{"formula": "Li2Fe3(P2O7)2", "sg": "P21/c", "xc": "r2SCAN+U", "bulk modulus [GPa]": 81}